First-principles data

Task: estimate the PBEsol + Landauer transport result for N-terminated B1 TaN(111) in contact with fcc rhodium (111) (lower crystal first, 3:4 ratio of surface cells, max. strain 0.1%, 30° between close-packed directions of adjacent crystals) (remark: the same calculation in r2SCAN missed its lab check on sharp joins of pure metals; an idealized interface; a lower structure may exist).
Answer: specific resistance 1.78 fΩ m², mean electron reflection probability (incident from the lower TaN) 74.2 %, mean electron reflection probability (incident from the upper Rh) 80.2 % and Landauer conductance per area 0.4347 ×10¹⁵ S/m²

Task: estimate the r2SCAN on HSE06 geometries result for a vacancy of Zr in ZrSiO4 (space group I41/amd) (charge -3, spin 1/2, about Cs symmetry, nucleus: O with 1 Si at 1.69 Å and 1 Zr at 2.37 Å, with the most spin) (remark: this charge is never the stable one; the state is in doubt; in a test radical the isotropic part was over 25% off the all-electron value).
Answer: isotropic ¹⁷O hyperfine coupling a -85.2 MHz and axial ¹⁷O hyperfine coupling b (A∥ = a + 2b) -118 MHz

Task: estimate the HSE06 on r2SCAN geometries result for a Ga atom (bonded to 4 O; 3.05 Å from the defect) at interstitial H (charge +1; as a hydroxyl; nearest metals In at 2.6 Å, In at 2.6 Å, Zn at 2.8 Å, Ga at 3.0 Å and Ga at 3.0 Å) in amorphous InGaZnO4 of low density (5.53 g/cm³) (remark: such values missed their lab check; a learned potential made the glass).
Answer: quadrupole coupling C_Q of ⁷¹Ga -11.2 MHz

Q: What does r2SCAN+rVV10 give for the reaction SiH3CH3(g) → SiH3* + CH3* (dissociative adsorption; SiH3 goes to the Si rest atom and CH3 to the Si adatom) at an adatom and the nearest rest atom (bare Si and bare Si) on clean Si(111)-2×2 with adatoms (1.54 nm² cell)?
A: The Si-Si distance at the transition state (a bond that the reaction forms) is 2.74 Å, the C-Si distance at the transition state (a bond that the reaction forms) is 2.34 Å, the Si-C distance at the transition state (a bond that the reaction breaks) is 2.12 Å and the lower bound on the transition state's imaginary frequency is 377 cm-1.

Q: What does transition-state theory on rev-vdW-DF2//r2SCAN+rVV10 give for bis(ethylcyclopentadienyl)ruthenium adsorbed on a full inhibitor layer of acetic acid (bound by AcOH + OH* → C2H3O2* + H2O; 5.4 per nm²) on a-Al2O3 (7.2 OH/nm²) (in-plane cell area 1.11 nm²) (remark: not checked against measurements; crowded by its periodic images; one patch of a glass that a learned potential made; the reference layer relaxed to a lower form; the slab has a lower form; with estimated vibrations)?
A: The Arrhenius activation energy of molecular desorption (250 °C) is 0.62 eV, the log10 of the rate constant of molecular desorption in s⁻¹ (150 °C) is 10.8 and the log10 of the rate constant of molecular desorption in s⁻¹ (250 °C) is 12.3.

Q: What does r2SCAN-D4//PBE0-D3(BJ) give for the gas-phase reaction V(NHMe)4 → VH(NHMe)3 + HN=CH2 (remark: not checked against measurements; the saddle lies below the separated products)?
A: The activation enthalpy at 298 K (one step) is 191.5 kJ/mol.

Q: What does r2SCAN+rVV10//rev-vdW-DF2 give for the elementary step CH3CN* + * → CH2CN* + H* on Ni(111) (remark: not checked against measurements)?
A: The reaction energy (each species adsorbed separately) is 0.33 eV.

Task: estimate the r2SCAN+rVV10//rev-vdW-DF2 result for an adsorbed CH3C layer on the Si-terminated (210) surface of TiSi (lattice constants b < c < a) (slab cell with a surface area of 0.97 nm²) (remark: not checked against measurements).
Answer: mean formation energy per adsorbate (7.2 per nm², against CH4(g) and H2(g)) 2.20 eV and mean formation energy per adsorbate (8.2 per nm², against CH4(g) and H2(g)) 2.26 eV

Q: What does B3LYP-D4/C-PCM give for the fourth intermediate in the aqueous cleavage of the Si-N bond of Si(NH2)3-N(CH3)SiH3 (a cluster model of SiCN) by water (helped by H3PO4) (3 further explicit waters, etchant at 1 mol/L, associative path; at this point: adduct)?
A: The Si-N distance (bond to the leaving group) is 1.784 Å.

Task: estimate the ωB97M(2) with measured sublimation enthalpies result for the reaction Mo(acac)3(g) + 27/10 SiH4(g) → Mo(s) + 27/10 SiH3OC(CH3)(CHC(CH3)(O))(g) + 3/10 CO2(g) + 6/5 CH4(g) (acac: acetylacetonate) (remark: the same calculation in ωB97M-V missed its lab check).
Answer: reaction enthalpy at 298 K -1.26 eV

Q: What does HSE06 hybrid DFT give for monoclinic (P21/c) Hf0.5Zr0.5O2 with Sc on 6.25% of the cation sites and F on 3.12% of the anion sites (stress-free, one quasi-random Hf15Zr15Sc2O62F2 cell) (remark: not checked against measurements)?
A: The calculated band gap (counting any defect levels) is 5.5 eV.

Task: estimate the DFT-LDA result for polar orthorhombic (Pca21) HfO2 with Gd on 6.25% of the cation sites and compensating vacancies on 1.56% of the O sites ((001) film, -1% biaxial strain, Hf30Gd2O63 SQS cell, single domain, axis 1 = long axis, axis 3 ∥ P (fluorite reference)) (remark: not checked against measurements).
Answer: piezoelectric constant e33 -1.25 C/m², piezoelectric constant e31 -0.78 C/m², piezoelectric constant e32 -1.38 C/m², piezoelectric constant e15 -0.02 C/m² and piezoelectric constant e24 0.75 C/m²

Q: What does rev-vdW-DF2//r2SCAN+rVV10 give for the reaction O-H* + RuCp2 → O-Ru(C5H5)* + CpH (RuCp2 = bis(cyclopentadienyl)ruthenium) at a full inhibitor layer of (dimethylamino)trimethylsilane (bound by SiMe3(NMe2) + H* → SiC3H9* + C2H7N; 2.8 per nm²), less one molecule per cell, on a-SiO2 (4.1 OH/nm²) (in-plane cell area 1.45 nm²) (remark: not checked against measurements; one patch of a glass that a learned potential made; the slab has a lower form)?
A: The transition-state energy (relative to the separated reactants) is 1.63 eV, the activation barrier (from the adsorbed state) is 2.27 eV, the shift of the transition-state energy by the inhibitor (inhibited less uninhibited surface, each at its best site) is 0.99 eV, the reaction energy (from the separated reactants to the adsorbed products) is 0.64 eV and the reaction energy (from the separated reactants to the separated products) is 2.11 eV.

Q: What does LAK on r2SCAN geometries give for a Ga atom (neighbours O at 1.82, 1.83, 1.88 and 1.96 Å; nearest metal Ga at 3.16 Å; 2.49 Å from the defect) at interstitial H (charge +1; as a hydroxyl; nearest metals Ga at 2.5 Å, Ga at 2.7 Å, Ga at 2.8 Å, Ga at 2.8 Å and Ga at 2.8 Å) in amorphous Ga2O3 (a-Ga2O3) (remark: such values missed their lab check; a learned potential made the glass)?
A: The quadrupole coupling C_Q of ⁷¹Ga is 23.6 MHz and the field-gradient asymmetry η is 0.83.

Q: What does LAK + Landauer transport give for the asymmetric 81° grain boundary (-5 -3 -2)/(1 -3 6) in MnP-type RhSi (remark: the same calculation in r2SCAN missed its lab check on pure metals' clean boundaries; may not be converged)?
A: The specific resistance is 6.48 fΩ m², the mean electron reflection probability (incident from the (-5 -3 -2) grain) is 66.0 %, the mean electron reflection probability (incident from the (1 -3 6) grain) is 68.9 % and the Landauer conductance per area is 0.1041 ×10¹⁵ S/m².

Q: What does a mean-field microkinetic model on rev-vdW-DF2 (worse than guessing on published processes) give for thermal ALD of Al3Sc on Al/Sc-terminated Al3Sc(111) from Sc(Me-amd)Cp2, then Al(CH3)2Cl, then H2 (doses: 10 Pa for 2 s then 100 Pa for 10 s then 100 Pa for 10 s, with 5 s purges, Me-amd: N,N'-dimethylacetamidinate) (remark: this model missed its lab check; the model has no sink for the precursor's carbon, so any that stays limits growth; saturation is unsure, as dense layers rebuild the surface; no growth of Al3Sc, with solid AlN favoured; that may be false, as this functional puts deposition too far uphill; not yet steady)?
A: The net Al growth per cycle (200 °C) is 0.00 atoms/nm² and the net Sc growth per cycle (200 °C) is 0.00 atoms/nm².